{"compound": "substitutional P on the Rh site at the Σ3 (111)[1-10] symmetric tilt grain boundary of CsCl-type RhAl", "system": "solute coverage of one atom per 0.61 nm²", "method": "r2SCAN meta-GGA", "remark": "not checked against measurements; the fracture surfaces are metastable", "Rice-Wang change in the work of separation per solute atom (negative if embrittling) (solute at its most stable site on either fracture surface) [eV]": -1.62, "change in the work of separation per area (solute at its most stable site on either fracture surface) [J/m²]": -0.42, "free-surface segregation energy from a substitutional site in bulk RhAl (negative if bound) (solute at its most stable site on either fracture surface) [eV]": -3.82}